DFT results

LiSrGaN₂ (C2/m, monoclinic) by DFT (r2SCAN) -> calculated density 4.93 g/cm^3, energy above the lowest-energy combination of other phases -13 meV per atom, cohesive energy Ec 3.91 eV per atom [experiment: LiSrGaN2 (monoclinic): density = 4.914 g/cm³ (173 K, calculated from X-ray cell)]